Formula  Symmetry  Case  lab value  Method  Remark  Static permittivity
ordered MgHf0.5Ti0.5O3  R3  -  -  PBEsol  -  17.0
Sn2HfO6  P-31m  +2.4% uniaxial strain along [0001], other dimensions held  -  PBEsol  -  18.9
GeSi4C5  I-4m2  -  -  PBEsol  -  10.6
La2Se3  R-3c  -  -  SOGGA  -  16.9
TaKF6  Fm-3m  -  -  r2SCAN  -  3.4
V2YLaO8  I-4m2  -  -  PBEsol  -  12.5
InCa2PN4  Pmn21  -  -  r2SCAN  doubtful  11.2
HfK2F4Cl2  C2/m  -  -  r2SCAN  -  7.0
ordered Mg0.5Cd0.5S  Pm  -  -  PBEsol  -  7.3
RhMgKCl6  P312  on the lattice of RbMgRhCl6  -  PBEsol  -  6.5
ordered Rb0.5Cs0.5NaSe0.5S0.5  Imm2  -  -  PBEsol  -  9.6
TiSrO3  R3c  -  TiSrO3 (Pm-3m): static permittivity = 310 (300 K, at 10-1000 GHz)  r2SCAN  -  259.6